Simulation summary

| Crystal | Symmetry | Case | Functional | Remark | Mean electron mass [electron masses] |
|---|---|---|---|---|---|
| AgC$_6$F$_5$ | No. 63 | +1.12% shear, axes [001] and [100] | HSE06+D3 | - | 1.47 |
| Hf$_2$S$_5$Se$_3$Zr$_2$ | No. 6 | +4.5% shear, axes [100] and [010] | LDA | doubtful: the gap is so narrow that the bands may be inverted | 0.40 |
| monoclinic AlNbO$_4$ | No. 12 | - | AM05 | doubtful | 1.26 |
| LuNbO4 | I41/amd | - | N12 | - | 1.06 |